Computed values

r²SCAN+rVV10 predicts that Zn adatom on a free-standing 1H-MoSe2 monolayer containing a single top-layer Se vacancy (landing site for approach from below) has a Zn Bader charge of 0.08 e, a site-projected moment of Zn (Hirshfeld scheme) of 0.00 Bohr magnetons, a total magnetization of 0 Bohr magnetons and a nearest-neighbor Zn–Se distance of 3.28 angstrom.
r²SCAN on r²SCAN+rVV10 geometries predicts that a Zn atom (in C2H5Zn; bonded to C, and to O of the surface) of the adsorbed product of the step O-SiMe3* + ZnEt2 → O-ZnEt* + SiMe3Et (earlier: SiMe3(NMe2) binds at O-H and loses NMe2 as HNMe2) on α-cristobalite SiO2 (101) with silanol number αOH = 4.9 nm⁻² (single silanols) (areal coverage of 0.61 per square nanometer) (remark: the product may have lower forms) has a Q_Bader of Zn (ground state) of 1.03 e, an atoms-in-molecules (AIM) charge on Zn with the core vacancy present and its charge counted of 1.60 e and a Bader electrons gained by the adsorbate upon core-hole creation (overestimates the charge transfer) of 0.20.
r²SCAN on r²SCAN+rVV10 geometries predicts that a surface Zn atom (bonded to 3 O, and to O of the adsorbate; 1.3 Å below the adsorbate-free surface's top heavy atom) beside intact adsorbed MeOH on (0001)-oriented wurtzite-phase ZnO, surface-hydroxylated to 5.6 bridging OH groups/nm² (areal coverage of 0.92 per square nanometer) (remark: the slab has an unscreened polarization field; a bond of the surface opens) has a Q_Bader of Zn (ground state) of 1.29 e and an atoms-in-molecules (AIM) charge on Zn with the core vacancy present and its charge counted of 1.87 e.
DFT-r2SCAN predicts that an added Zn atom in a-Si3N4 (charge state 0, averaged over cells) (remark: a learned potential made the glass) has an atoms-in-molecules charge of Zn at the migration TS of 1.07 e, a saddle-point net spin moment for migration of 0 Bohr magnetons, a minimum Zn–neighbour separation at the saddle point of the migration path of 1.86 angstrom and an E_strain of the glass (transition state of migration) of 5.49 eV.
r²SCAN+rVV10 predicts that one Zn atom on free-standing monolayer 1H-WS2 with O in place of one S of the upper face (where it lands from above) has a Zn Bader charge of 0.15 e, a site-projected moment of Zn (Hirshfeld scheme) of 0.00 Bohr magnetons, a total magnetization of 0 Bohr magnetons and a nearest-neighbor Zn–O distance of 2.49 angstrom.
r²SCAN on r²SCAN+rVV10 geometries gives a surface Zn atom (bonded to 3 O, and to N of the adsorbate; 1.6 Å below the adsorbate-free surface's top heavy atom) beside reacted SiH(NMe2)3 (split into C6H18N3Si (on O and Zn) and H (on Ga)) on bare a-InGaZnO4 (areal coverage of 0.86 per square nanometer) (remark: one small patch, and a learned potential made the glass; other products may be lower) a Q_Bader of Zn (ground state) of 1.28 e and an atoms-in-molecules (AIM) charge on Zn with the core vacancy present and its charge counted of 1.85 e.
r²SCAN on r²SCAN+rVV10 geometries predicts that a Zn atom (in CH3Zn; bonded to C, and to Si of the surface) of reacted ZnMe2 (split into CH3Zn (on Si) and CH3 (on Si)) on clean Si(100)-p(2×2) surface with asymmetric dimers (areal coverage of 0.85 per square nanometer) (remark: other products may be lower) has a Q_Bader of Zn (ground state) of 0.50 e, an atoms-in-molecules (AIM) charge on Zn with the core vacancy present and its charge counted of 0.80 e and a Bader electrons gained by the adsorbate upon core-hole creation (overestimates the charge transfer) of 0.55.
r²SCAN+rVV10 gives one Zn atom on a free-standing octahedral (1T) SnS2 monolayer missing one S atom from the upper face and a nearest S atom from the lower face (adsorbed state, relaxed) a Zn Bader charge of 0.50 e, a site-projected moment of Zn (Hirshfeld scheme) of 0.00 Bohr magnetons, a total magnetization of 0 Bohr magnetons, a nearest-neighbor Zn–S distance of 2.34 angstrom and a nearest-neighbor Zn–Sn distance of 2.64 angstrom.
r²SCAN on r²SCAN+rVV10 geometries gives a Zn atom (in C2H5Zn; bonded to C, and to 3 Ir of the surface) of reacted ZnEt2 (split into C2H5Zn (on Ir) and C2H5 (on Ir)) on Ir(111)-(2×2)-O (θ = 1/4, fcc sites) (areal coverage of 0.98 per square nanometer) (remark: other products may be lower) a Q_Bader of Zn (ground state) of 0.68 e, an atoms-in-molecules (AIM) charge on Zn with the core vacancy present and its charge counted of 1.07 e and a Bader electrons gained by the adsorbate upon core-hole creation (overestimates the charge transfer) of 0.64.
r²SCAN on r²SCAN+rVV10 geometries predicts that a Zn atom (in CH3Zn; bonded to C, and to 2 O of the surface) of reacted ZnMe2 (split into CH3Zn (on O) and CH3 (on Al)) on bare α-Al2O3(0001) (coverage 0.73 per nm²) (remark: other products may be lower) has a Q_Bader of Zn (ground state) of 1.05 e, an atoms-in-molecules (AIM) charge on Zn with the core vacancy present and its charge counted of 1.64 e and a Bader electrons gained by the adsorbate upon core-hole creation (overestimates the charge transfer) of 0.20.
DFT-r2SCAN gives the point defect Zn_{Cu} in Cu (copper) [Fm-3m] (108-atom host supercell) a net Bader charge of zinc of 0.28 e, a shortest Zn-Cu interatomic distance of 2.54 angstrom, an offset Δr(Zn) from the lattice site of 0.00 angstrom, a number of atoms in the first coordination shell around Zn of 12, a V_rel of 2.0 Å^3 and an average principal value of the force-dipole tensor of 2.1 eV.
DFT-r2SCAN gives an added Zn atom in a-TaC (largest interstitial voids as initial sites, relaxed, arithmetic mean over sites) (remark: a learned potential made the glass) a QB(Zn) at the TS of the lowest-Ea hop of 0.33 e, a Bader volume of Zn at the saddle point of the lowest-barrier hop of 13.0 Å^3, a Zn magnetic moment at the saddle point of the easiest hop of 0.0 Bohr magnetons and a minimum Zn–neighbour separation at the saddle point of the most facile hop of 2.02 angstrom.